| Compound | System | Functional | Remark | Energy of the segregated solute minus that of the solute on a substitutional site in bulk Cu [eV] |
|---|---|---|---|---|
| Ge at the Cu Σ11 (113) symmetric tilt GB with [1-10] tilt axis (fcc) | substituting for Cu 1.2 Å from the boundary plane, one solute atom per 0.85 nm² | r²SCAN | this method missed its lab check | -0.15 |